Q: What does r2SCAN meta-GGA give for Fe<sub>4</sub>Hf<sub>5</sub>Mn (No. 123)?
A: The magnetization M is 0.00 μB/atom.

Task: estimate the r2SCAN meta-GGA result for Ba<sub>2</sub>Si<sub>2</sub>Zn (No. 12).
Answer: magnetization M 0.03 μB/atom

Task: estimate the r2SCAN+U+rVV10 result for RbTiSnCl6 (C2).
Answer: magnetization M 0.11 μB/atom

Q: What does r2SCAN+rVV10 give for Ce<sub>3</sub>Na<sub>5</sub>Te<sub>8</sub> (No. 166)?
A: The magnetization M is 0.00 μB/atom.

Task: estimate the r2SCAN meta-GGA result for MgMn<sub>2</sub>S<sub>4</sub> (No. 10).
Answer: magnetization M 0.00 μB/atom

Q: What does r2SCAN+U give for F<sub>6</sub>FeKPd (No. 149)?
A: The magnetization M is 0.33 μB/atom.

Task: estimate the r2SCAN+rVV10 result for S<sub>8</sub>Ti<sub>5</sub> (No. 6).
Answer: magnetization M 0.00 μB/atom

Task: estimate the r2SCAN meta-GGA result for CrSnV<sub>6</sub> (No. 200).
Answer: magnetization M 0.01 μB/atom